{"formula": "SrPd2Si2", "sg": "Fddd, no. 70", "xc": "r²SCAN", "volume [Å³/atom]": 19.8}
{"formula": "Ni2PtAl", "sg": "P4/mmm, no. 123", "xc": "r²SCAN", "volume [Å³/atom]": 12.3}
{"formula": "La3AsO3", "sg": "C2/m, no. 12", "xc": "r²SCAN", "volume [Å³/atom]": 21.1}
{"formula": "Rh2CuAl4", "sg": "P4/mmm, no. 123", "xc": "r²SCAN", "volume [Å³/atom]": 14.6}
{"formula": "ordered NiTe0.5Se0.5", "sg": "Cm, no. 8", "xc": "r²SCAN", "volume [Å³/atom]": 20.2}
{"formula": "Rb2Sc2In2O7", "sg": "P-31m, no. 162", "xc": "r²SCAN", "volume [Å³/atom]": 15.1}
{"formula": "Sr4Pt3Ga", "sg": "Pmm2, no. 25", "xc": "r²SCAN", "volume [Å³/atom]": 27.7}
{"formula": "Ac2ZrN2S2", "sg": "I4/mmm, no. 139", "xc": "r²SCAN", "volume [Å³/atom]": 20.5}